crystal & symmetry & case & theory & remark & result \\
\hline
gas-phase ligand-exchange reaction SnH$_{3}$(CH$_{3}$) + AlH$_{3}$ → SnH$_{4}$ + AlH$_{2}$(CH$_{3}$) & - & - & ωB97M-V//ωB97X-D3(BJ) & not checked against measurements & activation enthalpy at 298 K (from separated reactants, singlet path) 43.8 kJ/mol \\
ferroelectric orthorhombic HfO$_{2}$ & - & $\mathrm{C_{O}}$–$\mathrm{N_{O}}$ center, charge 0, spin 1/2, on the O site with 4 Hf at a mean 2.18 Å and the O site with 4 Hf at a mean 2.18 Å, about C1 symmetry, nucleus: O with 3 Hf at 2.01 to 2.26 Å, 2.59 Å from the atom with the most spin & HSE06 hybrid DFT & the electron may be partly the host's own & net p spin on the atom (in its PAW sphere) 0.018 electrons \\
cubic Y2O3 & Ia-3 & N on O's site next to Si on Y's site, charge 0, C1 symmetry, local vibrational mode: the 2nd highest of 4, mainly a stretch of O-Si & RPBE at r²SCAN's lattice & its lab check passed, but had no case like this & harmonic wavenumber 693 cm-1 \\
non-crystalline In–Ga–Zn oxide with [In]:[Ga]:[Zn] = 2:1:1 & - & O atom (bonded to 2 In and 2 Zn; 2.89 Å from the defect) at an O vacancy holding one H (charge -1; as H on metal; the missing O was bonded to 2 In and 1 Ga; nearest metals In at 2.0 Å, In at 2.1 Å, Ga at 2.1 Å, Zn at 2.7 Å and Zn at 3.2 Å) & r2SCAN meta-GGA & not checked against measurements; a learned potential made the glass; it may ionize in a larger cell; metals trap two of the electrons, and in HSE06 such forms are almost never as stable as charge +1; without the cell's charged background, about 0.2 eV higher per unit of positive charge; with the core hole its sign may differ & initial-state O 1s binding-energy shift (relative to its element's mean in the defect-free film) 0.28 eV; initial-state O 1s binding-energy shift (relative to the same atom without the defect) 0.07 eV \\
formation of 2 NH$_{2}$* from N$_{2}$H$_{4}$* on Mo(110) at a precoverage of 2.9 (CH$_{3}$)$_{3}$CN nm⁻² & - & slab cell with a surface area of 1.75 nm² & harmonic transition-state theory on rev-vdW-DF2 & this method missed its lab check on clean surfaces' barriers & log10 of the forward rate constant in s⁻¹ (200 °C) 10.3; log10 of the forward rate constant in s⁻¹ (300 °C) 10.8; log10 of the forward rate constant in s⁻¹ (400 °C) 11.2; log10 of the backward rate constant in s⁻¹ (300 °C, per site at unit coverages) -15.1 \\
bare Ir(111) & - & C atom (in C5H7O2; bonded to H and 2 C, and to Ir of the surface) of the adsorbed product of the step Cu(acac)2 → Cu(acac)* + acac*, coverage 0.98 per nm² & r²SCAN ΔSCF on r²SCAN+rVV10 geometries & not checked against measurements; the product may have lower forms & core-level C 1s binding-energy shift (relative to C bonded to 4 H in gaseous CH4, after adding the adsorbate-free surface's work function) -1.08 eV; initial-state part of the C 1s shift (relative to C bonded to 4 H in gaseous CH4, after adding the adsorbate-free surface's work function) 2.80 eV; final-state (screening) part of the C 1s shift (relative to C bonded to 4 H in gaseous CH4, after adding the adsorbate-free surface's work function) -3.88 eV \\
amorphous In-Ga mixed oxide with a molar In-to-Ga ratio of 3:1 & - & In atom (bonded to 6 O; 2.76 Å from the defect) at an O vacancy (charge +2; the missing O was bonded to 4 In; nearest metals In at 2.5 Å, In at 2.6 Å, In at 2.7 Å, In at 2.8 Å and Ga at 2.9 Å) & r2SCAN meta-GGA & not checked against measurements; a learned potential made the glass; without the cell's charged background, about 0.2 eV higher per unit of positive charge; with the core hole its sign may differ & initial-state In 1s binding-energy shift (relative to its element's mean in the defect-free film) 0.29 eV; initial-state In 1s binding-energy shift (relative to the same atom without the defect) 0.32 eV \\
InGaZnO$_{4}$ & P2/m, monoclinic & $\mathrm{Li_{Zn}}$–$\mathrm{F_{i}}$ center, Ga and Zn ordered in rows, charge +1, spin 3/2, about C1 symmetry, nucleus: In with 6 O at 2.15 to 2.25 Å, 5.08 Å from the atom with the most spin & HSE06 hybrid DFT & the isotropic part lacks core polarization & isotropic ¹¹⁵In hyperfine coupling a -4.25 MHz; axial ¹¹⁵In hyperfine coupling b (A∥ = a + 2b) 0.09 MHz \\
CuAu-I ordered InGaAs2 & P-4m2 & Ta on Ga's site, net spin 0 μB at charge +2 and 1 μB at charge +1 & HISS & such values missed their lab check & vertical emission energy if radiative (electron capture at charge +2) 0.69 eV; vertical photoionization energy (hole release from charge +2) 0.26 eV \\
the gas-phase protolysis Pt(CH3)3Cp + CH3CH2OH → Pt(CH3CH2O)(CH3)2Cp + CH4 & - & - & transition-state theory with Eckart tunneling on ωB97M-V//ωB97X-D3(BJ) & this method missed its lab check on rates & log10 of the rate constant in cm³ molecule⁻¹ s⁻¹ (100 °C, high-pressure limit) -40.4; log10 of the rate constant in cm³ molecule⁻¹ s⁻¹ (200 °C, high-pressure limit) -35.2; log10 of the rate constant in cm³ molecule⁻¹ s⁻¹ (300 °C, high-pressure limit) -31.7; log10 of the rate constant in cm³ molecule⁻¹ s⁻¹ (400 °C, high-pressure limit) -29.2 \\
α-SnO & - & $\mathrm{Pt_{i}}$ defect & DD-RSH-CAM & - & distance from the Pt atom to its nearest neighbour, Sn (charge +1) 2.50 Å \\
gas-phase dissociative electron attachment e⁻ + Cu(OH)(iPr-amd) → Cu(iPr-amd) + OH⁻ & - & iPr-amd: N,N'-diisopropylacetamidinato & r²SCAN-D4//ωB97X-D3(BJ) & not checked against measurements & thermochemical threshold energy at 0 K 1.97 eV \\
bare AlN (10-10) substrate & - & C atom (in C9H17HfN2; bonded to 3 H and N; 2.5 Å above the adsorbate-free surface's top heavy atom; one of 2 alike) of reacted HfCp(NMe2)3 (split into C9H17HfN2 (on Al and N) and C2H6N (on Al)), coverage 0.59 × 10¹⁴ cm⁻² & PBEsol ΔSCF on r²SCAN+rVV10 geometries & its lab check passed, but had no case like this; other products may be lower & core-level C 1s binding energy (from the vacuum level of the adsorbate-free surface, calibrated to one measured line) 290.63 eV \\
Si dangling bond (backed by three O) with added Br near the interface of SiO2 on Si0.75Ge0.25(110) strained to Si & - & at a depth of 4.3 Å in amorphous SiO$_{2}$ from interface 2 & HISS & one site in one model; the site was built around H, so may be tight; a lower structure may be missing; not checked against measurements & binding energy (positive if bound) relative to a free Br atom (charge 0 before and after) 3.89 eV; binding energy (positive if bound) relative to a free Br atom (Fermi level at the VBM of Si0.75Ge0.25) 3.10 eV; binding energy (positive if bound) relative to a free Br atom (Fermi level at mid-gap of Si0.75Ge0.25) 3.68 eV; binding energy (positive if bound) relative to a free Br atom (Fermi level at the CBM of Si0.75Ge0.25) 3.89 eV \\
a single Au adatom at a close-packed step of Al(100) & - & - & transition-state theory on PBEsol with r²SCAN+rVV10's prefactor & the same calculation in r2SCAN+rVV10 missed its lab check on barriers; the prefactor is assumed, and may be tenfold off & rate per path of descending the step by exchange (25 °C) 5400 s⁻¹; rate per path of descending the step by exchange (100 °C) 300000 s⁻¹; rate per path of descending the step by exchange (250 °C) 3e+07 s⁻¹; rate per path of descending the step by exchange (400 °C) 3.7e+08 s⁻¹ \\
the reaction BF* → B* + F* on Rh(100) & - & - & harmonic transition-state theory on RPBE//rev-vdW-DF2 & - & log10 of the forward rate constant in s⁻¹ (200 °C) -6.1; log10 of the forward rate constant in s⁻¹ (300 °C) -2.8; log10 of the forward rate constant in s⁻¹ (400 °C) -0.5; log10 of the backward rate constant in s⁻¹ (300 °C, per site at unit coverages) 6.5 \\
α-cristobalite SiO2(101) with 4.9 single silanols per nm² & - & reaction O-V(NMe2)3* + H2O → O-V(NMe2)2(OH)* + HNMe2 (co-reactant's ligand exchange; following O-H* + V(NMe2)4 → O-V(NMe2)3* + HNMe2; the grafted V is bonded to one O of the surface), 1.63 nm² cell & r²SCAN+rVV10 & the reference surface isn't in its lowest form; the reference surface relaxed to a lower form & length of the new V-O bond in the product 1.88 Å; length of the new H-O bond in the product 0.98 Å \\
alpha-Ge & - & $\mathrm{V_{Ge}}$–$\mathrm{F_{i}}$ center, at the measured lattice, charge 0, spin 1/2, about Cs symmetry, nucleus: Ge with 3 Ge at 2.43 to 2.46 Å and 1 F at 2.80 Å, with the most spin & HSE06 hybrid DFT & sensitive to the k-mesh; the isotropic part lacks core polarization & isotropic ⁷³Ge hyperfine coupling a -193 MHz; axial ⁷³Ge hyperfine coupling b (A∥ = a + 2b) -22.9 MHz \\
the gas-phase insertion NbH3Cp2 + SiCl2 → NbH2(SiHCl2)Cp2 & - & - & transition-state theory with Eckart tunneling on PBE0-D3(BJ)//ωB97X-D3(BJ) & the same calculation in ωB97M-V missed its lab check on rates; overstated, as the saddle lies below the reactants; may be far slower at low pressure & log10 of the rate constant in cm³ molecule⁻¹ s⁻¹ (100 °C, high-pressure limit) -9.6; log10 of the rate constant in cm³ molecule⁻¹ s⁻¹ (200 °C, high-pressure limit) -9.7; log10 of the rate constant in cm³ molecule⁻¹ s⁻¹ (300 °C, high-pressure limit) -10.3; log10 of the rate constant in cm³ molecule⁻¹ s⁻¹ (400 °C, high-pressure limit) -11.0 \\
non-crystalline In–Ga–Zn oxide with [In]:[Ga]:[Zn] = 5:1:6 & - & Zn atom (neighbours O at 1.91, 1.95 and 2.04 Å; H at 1.60 Å; nearest metal In at 2.86 Å; 1.6 Å from the defect) at an O vacancy holding one H (charge -1; as H on metal; the missing O was bonded to 3 In and 1 Zn; nearest metals Zn at 1.7 Å, In at 1.9 Å, In at 2.7 Å, Zn at 3.1 Å and In at 3.2 Å) & r2SCAN meta-GGA & such values missed their lab check; a learned potential made the glass; metals trap two of the electrons, and in HSE06 such forms are almost never as stable as charge +1 & quadrupole coupling C_Q of ⁶⁷Zn 18.9 MHz; field-gradient asymmetry η 0.39 \\
non-crystalline In–Ga–Zn oxide with [In]:[Ga]:[Zn] = 2:3:1 & - & O atom (bonded to 1 In and 2 Ga at 1.87 to 2.29 Å), quenched, defect-free, sample ID 5 & LAK on r²SCAN geometries & such values missed their lab check; a learned potential made the glass & quadrupole coupling C_Q of ¹⁷O 5.31 MHz \\
the reaction AlBr2Cl* → AlBr2* + Cl* on Al-terminated D023-ZrAl3(110) & - & - & harmonic transition-state theory on RPBE//rev-vdW-DF2 & - & log10 of the forward rate constant in s⁻¹ (200 °C) 11.9; log10 of the forward rate constant in s⁻¹ (300 °C) 12.1; log10 of the forward rate constant in s⁻¹ (400 °C) 12.2; log10 of the backward rate constant in s⁻¹ (300 °C, per site at unit coverages) 10.4; log10 of the reaction probability per collision from the gas (300 °C) 0.0 \\
rhombohedral LaAlO3 & R-3c & Bi on Al's site, net spin 1 μB at charge +1 and 0 μB at charge 0 & DD-r²SCAN & one charge is never the lowest (negative U); such values missed their lab check & relaxation energy (charge +1, from the geometry of charge 0) 1.29 eV; Huang Rhys factor (charge +1, from the geometry of charge 0) 49; effective phonon energy (charge +1, along the +1/0 configuration coordinate) 21 meV; relaxation energy (charge 0, from the geometry of charge +1) 1.26 eV; Huang Rhys factor (charge 0, from the geometry of charge +1) 39; effective phonon energy (charge 0, along the +1/0 configuration coordinate) 27 meV \\
amorphous In-Ga mixed oxide with a molar In-to-Ga ratio of 1:5 & - & O atom (bonded to 2 In and 1 Ga; 2.56 Å from the defect) at interstitial H (charge +1; as a hydroxyl; nearest metals Ga at 2.3 Å, In at 2.6 Å, Ga at 2.7 Å, In at 2.9 Å and In at 2.9 Å) & HSE06 on r²SCAN geometries & such values missed their lab check; a learned potential made the glass & quadrupole coupling C_Q of ¹⁷O 5.78 MHz \\
N on O's site in amorphous Ga-Zn oxide (Ga:Zn = 2:1) & - & at an O site originally bonded to Ga at 1.94 Å, Zn at 1.97 Å, Zn at 1.98 Å, Ga at 2.13 Å & HISS & a learned potential made the glass; not checked against measurements, and a related check on crystals missed; one site in one model; includes a lasting rearrangement of the glass & transition level below conduction band (+1/-1) 2.13 eV; transition level above valence band (+1/-1) 1.88 eV \\
CoCl$_{2}$(10-14) surface with one added formula unit of CoCl$_{2}$ & - & reaction Co* + Cl* + HNMe2(g) → Co(NMe2)* + HCl(g) at the added Co atom (originally bonded to 4 Cl), 1.49 nm² slab cell & r²SCAN+rVV10 & not checked against measurements & reaction energy of the ligand's uptake 0.19 eV \\
corundum (Al$_{2}$O$_{3}$) & - & $\mathrm{La_{Al}}$–$\mathrm{Y_{Al}}$ center, charge -1, spin 1/2, about C1 symmetry, nucleus: Al with 6 O at 1.78 to 2.06 Å, 4.89 Å from the atom with the most spin & DD-PBE0 on HSE06 geometries & - & quadrupole coupling eQVzz/h of ²⁷Al -13.9 MHz; net spin on the atom (in its Voronoi cell) 0.008 electrons \\
extra W atom in amorphous SiOₓ with x = 1.5 & - & charge state 0, averaged over the lowest-energy site in each cell & r2SCAN meta-GGA & this method missed its lab check; the glass is a bond-switching model & distance from W to its nearest atom 2.08 Å \\
HNMe2 adsorbed on bare diamond(100), with symmetric dimers (2×1) & - & coverage 0.99 per nm², intact & r²SCAN+rVV10 & electrons probably enter the slab's conduction band, so it's sensitive to the cell and method & shortest bond from adsorbate N to surface C 1.59 Å; largest change in C-N bond length on adsorption 0.048 Å; largest change in C-H bond length on adsorption -0.015 Å; largest change in N-H bond length on adsorption 0.013 Å \\
a bilayer of GaSe-type Ga2SeTe (Se-Ga-Ga-Te from the bottom) sliding from AbbA BccB to AbbA CaaC stacking & - & sites lettered from the bottom, anions in capitals & DFT-LDA & not checked against measurements & peak interlayer shear stress (out of AbbA BccB stacking) 382 MPa \\
rhombohedral BaTiO$_{3}$ & - & $\mathrm{N_{O}}$ defect & HSE06 hybrid DFT & a further charge may be stable; not checked against measurements & highest stable charge 5 e; lowest stable charge -1 e \\
GaAs & F-43m, cubic & ordered alloy with Ge substituting for 1 of 8 Ga atoms, electrically neutral F-43m cell of Ga$_{7}$GeAs$_{8}$, shear loading along [11-2] on (111), fully relaxed apart from the imposed shear & GGA-PBEsol & - & true shear stress (at 38.5% shear strain) 3.94 GPa \\